Calculated properties

TbY2O4Cl (P4/mmm) was studied in PBE, where its mean atomic volume equals 17 Å³ per atom.